We ran DFT-PBEsol on the C interstitial at the asymmetric Σ75 (3 -4 0)/(2 -11 10) GB (θ = 52.2°) in CsCl-structured NiAl (site ranked 3 of 108 from the most stable by a learned potential, 0.81 solute atoms per nm²) (remark: not checked against measurements; may depend on the cell's size) and found that its segregation energy relative to the most stable site in bulk NiAl (negative if bound) is -1.86 eV.